Computed values

amorphous Ga-Zn-O with Ga:Zn = 1:1, O atom (neighbours Ga at 1.85 Å (which has 4 O), Ga at 1.91 Å (4 O), Zn at 2.11 Å (4 O); 1.55 Å from the defect) at an O vacancy (charge +2; the missing O was bonded to 2 Ga and 2 Zn; nearest metals Ga at 1.8 Å, Ga at 2.0 Å, Zn at 2.1 Å, Zn at 2.6 Å and Zn at 3.4 Å), 1 eV smearing, energy calibration from the experimental ZnO peak position by r²SCAN with a full core hole (remark: not checked against measurements; a learned potential made the glass) => O K-edge XANES peak height (absolute cross section, peak 1 of 3) 1.36 Mb, O K-edge XANES peak height (absolute cross section, 2nd of 3 peaks) 0.53 Mb, O K-edge XAS peak height (absolute cross section, 3rd of 3 peaks) 0.36 Mb
InP (P63mc), (10-10) surface, wurtzite structure, 18.0 Å slab, relaxed in the 1×1 cell, cut between atomic planes 2.41 Å apart, with In and P outermost on both sides by r²SCAN (remark: may be a surface state) => energy to raise an electron from the highest filled state to the vacuum level 5.34 eV